Calculations on AuScO$_{2}$ (R$\bar{3}$m) (in the AgScO$_{2}$ lattice) with HSE06 yield a calculated lowest direct bandgap of 2.982 eV, an orientationally averaged effective hole mass (harmonic average) of 0.402 m₀, a Voigt–Reuss–Hill shear modulus of 52.45 GPa, an isotropic Young's modulus in the Voigt–Reuss–Hill (VRH) scheme of 140.2 GPa, a c$_{11}$ of 218.9 GPa and a c$_{12}$ of 73.60 GPa.